formula; symmetry; theory; calculated minimum direct energy gap [eV]; calculated fundamental gap including spin–orbit effects [eV]
monoclinic CoHfKSe₃; No. 11; DFT-HSE06; 1.26; 1.16